[r2SCAN] Cu9O2 in C2/m, monoclinic, (100)-oriented surface, slab: large: adsorption energy of H by r2SCAN = -0.22 eV, adsorption energy of O by r2SCAN = 1.75 eV, adsorption energy of H less that of O by r2SCAN = -1.97 eV
[r2SCAN] TaAlB4 in P6/mmm, (0001) surface, slab: large: adsorption energy of H by r2SCAN = -0.70 eV, adsorption energy of N by r2SCAN = -0.05 eV, adsorption energy of H less that of N by r2SCAN = -0.65 eV
[r2SCAN] tau-manganese aluminum in P4/mmm, tetragonal, (101)-oriented surface: adsorption energy of H by r2SCAN = -0.54 eV, adsorption energy of N by r2SCAN = -0.43 eV, adsorption energy of H less that of N by r2SCAN = -0.12 eV
[r2SCAN] Cu2SeBr in R3m, rhombohedral, (0001)-oriented surface, slab: large: adsorption energy of H by r2SCAN = 0.29 eV, adsorption energy of CO by r2SCAN = -0.40 eV, adsorption energy of H less that of CO by r2SCAN = 0.70 eV
[r2SCAN] CsPd3S4 in P6/mmm, hexagonal, (0001)-oriented surface, slab: large: adsorption energy of H by r2SCAN = -0.05 eV, adsorption energy of S by r2SCAN = 0.66 eV, adsorption energy of H less that of S by r2SCAN = -0.71 eV
[r2SCAN] Ti6Mo2N7 in P4/mmm, (001) surface, slab: large: adsorption energy of H by r2SCAN = 0.17 eV, adsorption energy of N by r2SCAN = 1.04 eV, adsorption energy of H less that of N by r2SCAN = -0.87 eV
[r2SCAN] Co3GeAs2 in Pnma, orthorhombic, (011)-oriented surface, slab: large: adsorption energy of H by r2SCAN = -0.36 eV, adsorption energy of S by r2SCAN = -1.18 eV, adsorption energy of H less that of S by r2SCAN = 0.83 eV
[r2SCAN] Ti5Si3N in P63/mcm, hexagonal, (11-22)-oriented surface, slab: large: adsorption energy of H by r2SCAN = -1.07 eV
[r2SCAN] RhHfTe in P4/nmm, tetragonal, (001)-oriented surface, slab: large: adsorption energy of H by r2SCAN = -0.15 eV
[r2SCAN] MoSb2S in P-1, triclinic, (001)-oriented surface, slab: large: adsorption energy of H by r2SCAN = -0.08 eV, adsorption energy of OH by r2SCAN = -0.15 eV, adsorption energy of H less that of OH by r2SCAN = 0.07 eV
[r2SCAN] Fe3Pd8 in C2/m, monoclinic, (113)-oriented surface: adsorption energy of H by r2SCAN = -0.55 eV, adsorption energy of O by r2SCAN = 0.53 eV, adsorption energy of H less that of O by r2SCAN = -1.08 eV
[r2SCAN] Ni4Pt5 in C2/m, monoclinic, (11-3)-oriented surface: adsorption energy of H by r2SCAN = -0.54 eV, adsorption energy of CO by r2SCAN = -1.68 eV, adsorption energy of H less that of CO by r2SCAN = 1.14 eV